Zn4Ag3Co (space group P4/mmm) by DFT-HSE06 → theoretical bandgap 0.00 eV
TaYO4 (space group I41md) by sX-LDA → theoretical bandgap 4.51 eV [experiment: TaYO4 (phase not stated): optical gap 5.0 eV (luminescence excitation spectrum)]
HgCd2Se2Te (11-20) (space group P3m1), 8.8 Å thick film by DFT-PBEsol → theoretical bandgap 1.06 eV
In2HgCu2S5 (010) (space group Cm), 5.9 Å thick film by HISS → theoretical bandgap 0.71 eV